First-principles data

Q: What does HSE06 give for the (001) facet of scandium selenide (Sc$_2$Se$_3$) (Fddd) (22.8 Å thick film)?
A: The surface energy is 0.44 J/m².

Q: What does LDA give for the (110) facet of Ti$_4$FePd$_3$ intermetallic (P4/mmm) (4.0 Å thick film) (remark: doubtful: it includes the strain energy of another functional's geometry)?
A: The surface energy is 2.34 J/m².

Task: estimate the r2SCAN+SOC result for the NiAs-type TiSe (11-20) surface (P6$_3$/mmc) (8.4 Å thick film) (remark: doubtful: it includes the strain energy of another functional's geometry).
Answer: surface energy 1.00 J/m²

Q: What does PBEsol+U give for the AlB2-type GdB$_2$ (11-20) surface (8.2 Å thick film) (remark: doubtful: it includes the strain energy of another functional's geometry)?
A: The surface energy is 2.05 J/m².

Q: What does r2SCAN+rVV10 give for the orthorhombic inverse perovskite Sr$_3$SiO (100) surface (3.5 Å thick film)?
A: The surface energy is 0.82 J/m².

Q: What does HSE06 give for the (11-20) facet of molybdenum carbide (Mo$_4$C$_3$) (R3m) (6.0 Å thick film) (remark: doubtful: it includes the strain energy of another functional's geometry)?
A: The surface energy is 2.68 J/m².

Q: What does r2SCAN give for the (010) facet of SrMgSn intermetallic (Pnma) (7.3 Å thick film)?
A: The surface energy is 0.84 J/m².

Q: What does PET-OMAD-S (machine-learned potential) give for the (110) surface of Ba2V2O7 (C2/m) (18.5 Å film) (remark: doubtful: the cells may differ in a second way, such as a distortion that only some of them made, so their differences needn't come from the stated change)?
A: The surface energy is 0.40 J/m².

Task: estimate the PET-MAD-S 1.6 (machine-learned potential) result for the (010) surface of LaZn2GaGe (Imm2) (8.6 Å film).
Answer: surface energy 0.96 J/m²

Q: What does TM give for the (110) facet of TiRuRhZn intermetallic (P4mm) (8.6 Å thick film) (remark: doubtful: it includes the strain energy of another functional's geometry)?
A: The surface energy is 2.56 J/m².

Q: What does PBEsol give for the (100) surface of HfNb2VC4 (I4/mmm) (4.4 Å film)?
A: The surface energy is 1.79 J/m².

Q: What does HSE06 give for the (110) facet of Ag$_3$CuAl$_2$ intermetallic (P4mm) (4.3 Å thick film) (remark: doubtful: it includes the strain energy of another functional's geometry)?
A: The surface energy is 0.96 J/m².